Within LDA, a sheet of BO2N (-1% uniaxial strain in its plane, at right angles to a shortest lattice vector) is found to have an energy relative to the unstrained cell of 0.877 meV/atom and a uniaxial stress, positive in tension of -1.554 N/m.
Ga₃B₂NP₄ (R3m) (+2.25% [0001]/[112̄0] shear strain) was studied in PET-OMat-S+D3(BJ) (machine-learned potential), where its energy relative to the unstrained cell equals 1.345 meV/atom and its shear stress equals 1.356 GPa.
Within EAM (force field), CoFePt₂Ni₄ (Pmmm) (ε_biax = -0.8% in the (001) plane) is found to have an energy relative to the unstrained cell of 0.722 meV/atom and a mean in-plane stress, positive in tension of -1.272 GPa.
MgZnSi₂O₆ (C2/c) (+2.25% [100]/[010] shear strain) was studied in MACE-MPA-0+D3(BJ) (machine-learned potential), where its energy relative to the unstrained cell equals 1.089 meV/atom and its shear stress equals 1.399 GPa.
Within MACE-MPA-0 (machine-learned potential), a sheet of CoMoS₂Se₂ (uniaxially strained in-plane by +3%, normal to a shortest lattice vector, remaining dimensions unchanged) is found to have an energy relative to the unstrained cell of 9.162 meV/atom and a uniaxial stress, positive in tension of 3.023 N/m.
Ti₂Co₂NiSi₄ (P3m1) (ε_biax = +0.75% in the (112̄0) plane) was studied in MACE-MPA-0 (machine-learned potential), where its energy relative to the unstrained cell equals 1.029 meV/atom and its mean in-plane stress, positive in tension equals 1.556 GPa.
ScTaO4 (Cmc21) (-1.2% uniaxial strain along [100]) was studied in PBE, where its energy relative to the unstrained cell equals 0.964 meV/atom and its uniaxial stress, positive in tension equals -1.768 GPa.
CoNi2Si6 (I4/mmm) (+2.25% shear strain between [001] and [100]) was studied in GFN1-xTB (tight binding), where its energy relative to the unstrained cell equals 0.971 meV/atom and its shear stress equals 0.936 GPa.
Within SevenNet-0 (machine-learned potential), LaBiFe2O6 (R3) (+1% biaxial strain in the (0001) plane) is found to have an energy relative to the unstrained cell of 2.030 meV/atom and a mean in-plane stress, positive in tension of 2.558 GPa.
Within r²SCAN+rVV10, PdSeS (P2₁/c) (uniaxial strain ∥ [001]: +1%) is found to have an energy relative to the unstrained cell of 0.160 meV/atom and a uniaxial stress, positive in tension of 0.241 GPa.
Within PET-OMAD-S (machine-learned potential), BaPbZr2O6 (P4/mmm) (-4.5% uniaxial strain along [110]) is found to have an energy relative to the unstrained cell of 19.17 meV/atom and a uniaxial stress, positive in tension of -9.541 GPa.
Within Stillinger-Weber (force field), HgZnSSe (R3m) (+2% biaxial strain in the (0001) plane) is found to have an energy relative to the unstrained cell of 6.872 meV/atom and a mean in-plane stress, positive in tension of 2.328 GPa.